Simulation summary

| Compound | Space group | Case | Theory | Remark | Result |
|---|---|---|---|---|---|
| Al₄RuSc₅ (100) | No. 123 | Al (out of RuAl₄) termination above 5 Sc | r²SCAN | - | vacuum work function 3.67 eV |
| hexagonal Dy₂O₃ | - | point defect Dyᵢ | r²SCAN with HSE06 band edges | 4f levels left out | acceptor ionization energy (1-/0) 5.48 eV; trap depth Ec − Et (1-/0) 0.27 eV |
| CdCu₂SiSeS₃ | No. 8 | point defect Mg_Cu, at the allowed chemical potentials that minimize its formation energy | r²SCAN with HSE06 band edges | - | formation energy E_f of the defect with charge +1 for a Fermi level at the top of the valence band -0.23 eV; formation energy E_f of the defect with charge 0 for a Fermi level at the top of the valence band 1.83 eV; formation energy E_f of the defect with charge -1 for a Fermi level at the top of the valence band 4.42 eV |
| Pb₂BO₃Br | No. 150 | point defect Hᵢ, at the allowed chemical potentials that minimize its formation energy | r²SCAN with HSE06 band edges | - | defect formation energy E^f for a mid-gap Fermi level 1.19 eV |